According to HSE06, a Pb substitutional on In in orthorhombic Bi5InLa2 in Cmmm, orthorhombic (1 in 4) has a density of states N(E) averaged over approximately EF ± 0.4 eV of 0.475 states/eV per atom.